Calculated properties

According to HISS, O vacancy with added Cl near the amorphous HfO2/amorphous SiO2 interface (5.5 Å deep in a-HfO2, measured from interface 1) (remark: one site in one model; not checked against measurements) has an Eb(Cl) at constant q = +1 (vs. free Cl atom, Eb > 0 means bound) of 4.15 eV and an Eb(Cl) at constant q = 0 (vs. free Cl atom, Eb > 0 means bound) of 3.57 eV.